## Sr2HfS4(100) surface (Pbam), d_slab = 7.3 Å
r2SCAN results
valence band maximum below the vacuum level: 4.94 eV

## ordered In0.5Al0.5P0.75As0.25(11-20) surface (P3m1), d_slab = 8.1 Å
sX-LDA results
valence band maximum below the vacuum level: 5.93 eV

## Cd2ZnS3 (P63mc), (10-10) surface, 10.4 Å film
HSE12 results
valence band maximum below the vacuum level: 6.67 eV

## Rh2WO6(001) surface (P4_2/mnm), d_slab = 9.0 Å
rMS-RPBEl results
valence band maximum below the vacuum level: 3.94 eV

## Pb3SeTe2(100) surface (P4/nmm), d_slab = 11.3 Å
HSE06 results
valence band maximum below the vacuum level: 4.92 eV

## CsHgFCl2(010) surface (P2_1/m), d_slab = 9.0 Å
PBEsol results
remark: doubtful: the cells may differ in a second way, such as a distortion that only some of them made, so their differences needn't come from the stated change
valence band maximum below the vacuum level: 6.07 eV

## In2GaPSb2(11-20) surface (P3m1), d_slab = 6.5 Å
WC results
valence band maximum below the vacuum level: 4.75 eV

## CaMgSb2, (100)-oriented slab, approximately 9 Å in thickness, {100}-oriented in the parent tetragonal frame, zinc in place of the outermost magnesium
LDA results
valence band maximum below the vacuum level: 4.35 eV

## ZrSnS4(110) surface (Imma), d_slab = 10.3 Å
HSE03 results
valence band maximum below the vacuum level: 6.68 eV

## NiAs-type magnesium selenide(10-10) surface (P6_3/mmc), d_slab = 10.0 Å
r2SCAN results
valence band maximum below the vacuum level: 6.36 eV

## barium copper sulfur fluoride, (100)-oriented slab, thickness ≈ 8 Å, Cl substituted for the outermost F
PBEsol results
valence band maximum below the vacuum level: 4.56 eV

## AgCd2AlO4(100) surface (I-42m), d_slab = 7.6 Å
LDA results
valence band maximum below the vacuum level: 6.79 eV

## KAuTe2(100) surface (P4/mbm), d_slab = 16.1 Å
PBEsol results
valence band maximum below the vacuum level: 4.97 eV

## AgCd2AlS4(100) surface (I-42m), d_slab = 14.3 Å
r2SCAN results
valence band maximum below the vacuum level: 6.56 eV

## B5N4P(100) surface (I-4), d_slab = 6.0 Å
r2SCAN results
valence band maximum below the vacuum level: 5.39 eV

## RhGaSe3, 2D sheet
LDA results
valence band maximum below the vacuum level: 5.68 eV

## ordered AlP0.2Sb0.8(100) surface (I-4), d_slab = 19.0 Å
LDA results
valence band maximum below the vacuum level: 4.93 eV

## Pb2Bi2S5 (P-3m1), 2D sheet, 2-layer stack
r2SCAN+rVV10 results
valence band maximum below the vacuum level: 6.29 eV

## CsK2Br3(010) surface (Immm), d_slab = 10.3 Å
PBEsol+D3(BJ) results
valence band maximum below the vacuum level: 5.80 eV

## Rb2Ni3S4(110) surface (Fmmm), d_slab = 5.0 Å
HSE06 results
valence band maximum below the vacuum level: 3.23 eV

## cadmium iodide (P-3m1), 2D sheet, 4-layer stack
LDA results
valence band maximum below the vacuum level: 6.53 eV

## ordered AlP0.4As0.4Sb0.2(11-20) surface (R3m), d_slab = 6.0 Å
HSE06 results
valence band maximum below the vacuum level: 5.55 eV

## RbAgO2(100) surface (C2/c), d_slab = 6.5 Å
HISS results
valence band maximum below the vacuum level: 4.82 eV

## lanthanum platinum bismuthide(11-20) surface (P6_3mc), d_slab = 4.7 Å
PBEsol results
valence band maximum below the vacuum level: 3.89 eV

## PdSeICl (P-1), 2D sheet, 2-layer stack
r2SCAN+rVV10 results
remark: doubtful: the cells may differ in a second way, such as a distortion that only some of them made, so their differences needn't come from the stated change
valence band maximum below the vacuum level: 5.98 eV

## MgPb2SSe2(010) surface (Imm2), d_slab = 11.8 Å
PBEsol results
valence band maximum below the vacuum level: 4.17 eV

## lead hafnate(010) surface (P2_1/m), d_slab = 10.3 Å
r2SCAN results
valence band maximum below the vacuum level: 5.32 eV

## ordered GaP0.4As0.2Sb0.4(100) surface (Imm2), d_slab = 8.1 Å
WC results
valence band maximum below the vacuum level: 4.59 eV

## ordered In0.2Ga0.8P0.2Sb0.8(11-20) surface (R3m), d_slab = 8.6 Å
BLYP results
valence band maximum below the vacuum level: 4.27 eV

## Pb4SnS4Te(11-20) surface (R3m), d_slab = 4.2 Å
PBEsol results
valence band maximum below the vacuum level: 4.64 eV

## Cd4ZnSe2Te3 (Imm2), (010) surface, 4.4 Å film
optB88-vdW results
valence band maximum below the vacuum level: 5.55 eV

## KLiS, (100)-oriented slab, thickness ≈ 13 Å, Na substituted for the outermost K
HSE06 results
valence band maximum below the vacuum level: 5.31 eV